DFT results

- O12Sr9Y2 (Cmmm, No. 65): r2SCAN+rVV10 shear modulus 55 GPa, Young's modulus 139 GPa